Computed values

| crystal | symmetry | system | method | calculated energy gap [eV] |
|---|---|---|---|---|
| TiAuAg2 | P4/mmm | (110) surface, 9.5 Å film | DFT (PBE) | 0.0 |